DFT results

Compound & Symmetry & System & Functional & Result \\
\hline
GaSb with 40% AlSb, doped with 10^18.6 cm⁻³ Ge, grown at 450 °C with anion share 0.5 and 10^−3 bar of hydrogen, annealed at 350 °C & - & - & VASP (PBEsol with hybrid band edges) & base-10 logarithm of the hole concentration per cm³ 18.57; acceptor ionisation energy 0.0187 eV; log10 of the compensating charge density in cm⁻³ 17.12; chemical potential excess over saturation -0.174 eV \\
Rh2Ti2Ba & I4/mmm, No. 139 & - & r2SCAN & E_surf for the lowest-energy termination of the most easily formed face 0.07 J/m²; work function of the most stable termination of the lowest-energy surface 2.04 eV \\
WLiCsO4 & Cc, No. 9 & - & r2SCAN & hole self-trapping energy 0.69 eV; ε_STH − ε_VBM 1.69 eV \\
AlBa2SbO6 & Fm-3m, No. 225 & - & HSE06 & calculated electronic band gap 3.23 eV \\
Li2MgGeO4 & Pc & - & r²SCAN+U, scaled to measurement & Mn²⁺ emission energy (r2SCAN+U) 2.31 eV \\
SnPm2I2 & R-3m, No. 166 & - & vdW-DF3-opt2 & volume 36.1 Å³ per atom \\
ZnTh2 (211) surface & I4/mcm, No. 140 & - & PBE & E_vac − EF 3.49 eV \\
FeThH6 & R-3m, No. 166 & - & r2SCAN & volume 7.8 Å³ per atom \\
Pt3Cu on Pd/Ru(0001) & - & - & our DFT code (PBE) & centre of gravity of the d band -2.14 eV; energy change of the most favourable swap with the second atomic layer -0.17 eV; OH adsorption energy relative to the scaling line 0.31 eV; η_ORR 0.741 V \\
Sn3Ir3La2Sr & Amm2, No. 38 & - & PBE & volume 23.5 Å³ per atom \\
CuY2KTe4 & P2/m, No. 10 & - & r2SCAN & magnetic moment per atom 0.00 Bohr magnetons per atom \\
Ta2Ba5O10 & C2, No. 5 & compare: mixture & PBEsol against the same mixture & formation energy with respect to competing phases (PBEsol) 7 meV/atom \\
GaCuPt2 (101) surface & P4/mmm, No. 123 & - & r2SCAN & E_vac − EF 4.97 eV \\
Al10Ba7 & R-3m, No. 166 & - & PBE & magnetic moment per atom 0.00 Bohr magnetons per atom \\
Pt3LuB & P4mm, No. 99 & - & r2SCAN & crystal density 16.52 g/cc; ΔE vs. competing phases -55 meV/atom; cohesive energy 6.46 eV atom⁻¹; density of states at the Fermi level 0.17 per eV per atom \\
CsTlF2 & P21/m & - & DD-RSH-CAM with spin-orbit coupling & calculated electronic band gap 6.09 eV \\